Formula	Case	Functional	Remark	Enthalpy at 298 K relative to the separated reactants [kJ/mol]
the reactant complex of the gas-phase reaction WCl5 + Si(NH2)(OSiH3)3 → W(NH2)Cl4 + SiCl(OSiH3)3	doublet; second reactant: a molecular model of an amino group on oxide; surface modeled: silicon oxynitride	r²SCAN-D4//ωB97X-D3(BJ)	not checked against measurements; strong spin-orbit coupling is left out	-106.9
the reactant complex of the gas-phase oxidative addition RhCp(CO) + CH3OH → RhH(CH3O)Cp(CO)	singlet	PW6B95-D3(BJ)//ωB97X-D3(BJ)	not checked against measurements	-77.7
pre-reaction complex for the gas-phase abstraction reaction Zn(C₂H₅)₂ + CH₃ → Zn(CH₃CH)(C₂H₅) + CH₄	multiplicity = 2	r²SCAN-D4//ωB97X-D3(BJ)	not checked against measurements	-18.2
intermediate in the gas-phase formation of WH(O)F₃ and AlH₂F from WOF₄ and AlH₃ via ligand exchange	singlet, with both the reactant and the product bonds	PW6B95-D3(BJ)//ωB97X-D3(BJ) (ωB97X-V for some structures)	not checked against measurements	-129.5
the reactant complex of the gas-phase reaction MoO2Br2 + Si(OH)2(OSiH3)2 → MoO(OSi(OH)(OSiH3)2)(OH)Br2	singlet; second reactant: a molecular model of a geminal silanol; surface modeled: silica	PW6B95-D3(BJ)//ωB97X-D3(BJ)	not checked against measurements	-44.9
an intermediate of the gas-phase ligand exchange MoF5 + Al(CH3)3 → Mo(CH3)F4 + Al(CH3)2F	doublet, with both the old and the new bonds, off the path	r²SCAN-D4//ωB97X-D3(BJ)	not checked against measurements	-138.4
intermediate in the gas-phase formation of YHCl₂ and BH₂Cl from YCl₃ and BH₃ via ligand exchange	singlet, with both the reactant and the product bonds	PBE0-D3(BJ)//ωB97X-D3(BJ)	not checked against measurements	-130.1
the reactant complex of the gas-phase abstraction TiF4 + SiCl3 → TiF3 + SiCl3F	doublet	PBE0-D3(BJ)//ωB97X-D3(BJ)	not checked against measurements	-7.3
intermediate in the gas-phase formation of CuCl and AlCl₂I from CuI and AlCl₃ via ligand exchange	singlet, with both the reactant and the product bonds	PW6B95-D3(BJ)//ωB97X-D3(BJ)	not checked against measurements	-151.9
encounter complex in the gas-phase protolytic reaction of WCl₅ with CH₃OH yielding W(CH₃O)Cl₄ and HCl	multiplicity = 2	ωB97M-V//ωB97X-D3(BJ)	not checked against measurements; strong spin-orbit coupling is left out	-83.3
the reactant complex of the gas-phase reaction HfCpCl3 + HOSiH2OSiH2OH → Hf(OSiH2OSiH2OH)CpCl2 + HCl	singlet; path: proton relay through the neighboring OH; second reactant: a molecular model of a pair of neighbouring silanols; surface modeled: silica	r²SCAN-D4//ωB97X-D3(BJ)	not checked against measurements	-81.6
pre-reaction complex for the gas-phase abstraction reaction RhH(CO)₄ + OH → Rh(CO)₄ + H₂O	multiplicity = 2	PW6B95-D3(BJ)//ωB97X-D3(BJ)	not checked against measurements	-49.2
complex of GeCl₂ with atomic hydrogen that precedes the gas-phase abstraction yielding GeCl and HCl	multiplicity = 2	PBE0-D3(BJ)//ωB97X-D3(BJ)	not checked against measurements	-144.5
the product complex of the gas-phase ligand exchange MoOF4 + Si2H6 → MoH(O)F3 + SiH3SiH2F	singlet	PBE0-D3(BJ)//ωB97X-D3(BJ)	not checked against measurements	-26.1
reactant complex of the gas-phase protolysis WH2Cp2 + HCl → WH2CpCl + CpH	multiplicity: singlet	r²SCAN-D4//ωB97X-D3(BJ)	not checked against measurements	-37.5
reactant complex of the gas-phase insertion Si(CH3)3(N(CH3)2) + SiF2 → CH3N(CH3)Si(CH3)2SiF2CH3	multiplicity: singlet	ωB97M-V//ωB97X-D3(BJ)	not checked against measurements	-79.1
intermediate in the gas-phase formation of HfHF₃ and AlH₂F from HfF₄ and AlH₃ via ligand exchange	singlet, with both the reactant and the product bonds	r²SCAN-D4//ωB97X-D3(BJ)	not checked against measurements	-115.2
pre-reaction complex for the gas-phase reaction MoOCl₄ + Si(NH₂)(OSiH₃)₃ → MoO(NHSi(OSiH₃)₃)Cl₃ + HCl	singlet; second reactant: a molecular model of an amino group on oxide; surface modeled: silicon oxynitride	PBE0-D3(BJ)//ωB97X-D3(BJ)	not checked against measurements	-81.1
reactant complex of the gas-phase abstraction Ru(chd)(CO)3 + OH → Ru(cyclo[CH2CHCHCHCHCH])(CO)3 + H2O	doublet; chd: 1,3-cyclohexadiene	PBE0-D3(BJ)//ωB97X-D3(BJ) (ωB97X-V for some structures)	not checked against measurements	-104.0
reactant complex of the gas-phase reaction Hf(N(CH3)2)3Cp + SiH3NHSiH3 → Hf(N(SiH3)2)(N(CH3)2)2Cp + HN(CH3)2	singlet; second reactant: a molecular model of an imide bridge; surface modeled: silicon nitride	r²SCAN-D4//ωB97X-D3(BJ)	not checked against measurements	-30.9
the reactant complex of the gas-phase oxidative addition RhCl(CO)2 + HI → RhHClI(CO)2	singlet	ωB97M-V//ωB97X-D3(BJ)	not checked against measurements	-76.0
reactant complex of the gas-phase oxidative addition Ru(dmbd)(CO)2 + NH3 → RuH(dmbd)(NH2)(CO)2	singlet; dmbd: 2,3-dimethylbutadiene	PBE0-D3(BJ)//ωB97X-D3(BJ)	not checked against measurements	-100.6
reactant complex of the gas-phase ligand exchange Rh(CH2CHCHCH2)Cp + Al(CH3)3 → Rh(CH2CHCHCH2)(CH3) + Al(CH3)2Cp	multiplicity: singlet	PW6B95-D3(BJ)//ωB97X-D3(BJ)	not checked against measurements	-48.7
product complex of the gas-phase ligand exchange InCp + AlCl3 → InCl + AlCpCl2	multiplicity: singlet	PW6B95-D3(BJ)//ωB97X-D3(BJ)	not checked against measurements	-105.6
reactant complex of the gas-phase oxidative addition Ru(cymene) + HI → RuH(cymene)I	triplet; cymene: p-cymene	PBE0-D3(BJ)//ωB97X-D3(BJ) (ωB97X-V for some structures)	not checked against measurements	-84.6
reactant complex of the gas-phase oxidative addition Ir(C2H4)Cp + HCl → IrH(C2H4)CpCl	multiplicity: singlet	ωB97M-V//ωB97X-D3(BJ)	not checked against measurements	-51.6
reactant complex (RC) for TaF₅ + HN(CH₃)₂ → Ta(N(CH₃)₂)F₄ + HF (protolysis, gas phase)	multiplicity: singlet	PW6B95-D3(BJ)//ωB97X-D3(BJ)	not checked against measurements	-143.3
reaction intermediate of Pt(CH₃)₂(CO)₂(g) + SiH₄(g) → Pt(SiH₃)(CH₃)(CO)₂(g) + CH₄(g)	singlet, with only the breaking Pt–C and forming Pt–Si bonds present among the reacting bonds	PBE0-D3(BJ)//ωB97X-D3(BJ)	not checked against measurements	26.9
post-reaction complex of the ligand exchange PtCl₂(CO)₂ + AlI₃ → PtClI(CO)₂ + AlClI₂ in the gas phase	multiplicity: singlet	PBE0-D3(BJ)//ωB97X-D3(BJ)	not checked against measurements	-137.7
initial complex of Al(CH₃)₂Cl with Al(C₂H₅)₃ on the gas-phase ligand-exchange pathway to Al(C₂H₅)(CH₃)Cl + Al(C₂H₅)₂(CH₃)	multiplicity: singlet	PW6B95-D3(BJ)//ωB97X-D3(BJ)	not checked against measurements	-110.9
reactant complex of the gas-phase oxidative addition Ru(CH3)Cp(CO) + SiH2Cl2 → Ru(SiH2Cl)(CH3)CpCl(CO)	multiplicity: singlet	PBE0-D3(BJ)//ωB97X-D3(BJ)	not checked against measurements	-187.0
post-reaction complex of the ligand exchange TiF₄ + AlI₃ → TiF₃I + AlFI₂ in the gas phase	multiplicity: singlet	PW6B95-D3(BJ)//ωB97X-D3(BJ)	not checked against measurements	-101.8